compound & system & method & remark & log10 of the equilibrium constant at 25 °C \\
\hline
substitution equilibrium [Ge(OH)₆]²⁻ + C₂H₅NO₂ ⇄ [Ge(C₂H₃NO₂)(OH)₄]²⁻ + 2 H₂O in aqueous medium & ligand, in any protonation state: acetohydroxamate & PBE0-D3(BJ)/SMD//B3LYP-D4 with no outer waters & not checked against measurements, and ωB97M-V/SMD's mean absolute error on binding constants is 9.3 log units & 8.9 \\
the aqueous equilibrium [Sn(H3SiO4)(OH)3(H2O)2] + H4SiO4 ⇌ [Sn(H3SiO4)2(OH)2(H2O)2] + H2O & ligand, in any protonation state: silicate & r2SCAN-D4/SMD//B3LYP-D4 with no outer waters & not checked against measurements, and ωB97M-V/SMD's mean absolute error on binding constants is 9.3 log units & 3.1 \\